Computed values

Task: estimate the MACE-MPA-0 (machine-learned potential) result for KRbGe2O3 in R-3m.
Answer: formation enthalpy -1.57 eV atom⁻¹

Task: estimate the r2SCAN result for Ti2CS2 in I4/mmm (sheared by +3.38% between the [110] and [001] axes).
Answer: electronic density of states near the Fermi level (within about 0.2 eV) 0.239 states/eV per atom